First-principles data

Calculations on Ga₂O₅P (space group P1̄, No. 2) with HSE06 yield a computed energy gap of 5.21 eV.